First-principles data

formula, symmetry, functional, remark, net magnetic moment [μB per atom]
InGeTe, R-3m, hybrid DFT (HSE06), -, 0.00
Ni3Ge2, "R-3m, #166", DFT (r2SCAN), -, 0.00
Pd4SrAs2, "Cmmm, #65", DFT (r2SCAN), -, 0.00
BaCu2SnS4, P3121, DFT (r2SCAN), -, 0.00
CuNaO, "I4/mmm, #139", r²SCAN+U, -, 0.00
Be4Te3S, "P-4m2, #115", r²SCAN+rVV10, -, 0.00
ThLa2Se5, "Pnma, #62", DFT (r2SCAN), -, 0.00
Y12Ni6In, Im-3, DFT (r2SCAN), the magnetic order is undecided, 0.10
ZnCdMg2S4, "I-42m, #121", r²SCAN+rVV10, -, 0.00
AlAgTe2, "Ibam, #72", r²SCAN+rVV10, -, 0.00
Al8Mn4Sm, "I4/mmm, #139", DFT (r2SCAN), 4f moments left out, 0.00
Cu2WSe4, I-42m, r²SCAN+rVV10, -, 0.00
AlHf4C2, "Cmcm, #63", r²SCAN+rVV10, -, 0.00
InAsS4, "I-4, #82", r²SCAN+rVV10, -, 0.00
Ba3Si2As4, "C2/c, #15", r²SCAN+rVV10, -, 0.00
AlDyCO, "P63mc, #186", r²SCAN+rVV10, 4f moments left out, 0.00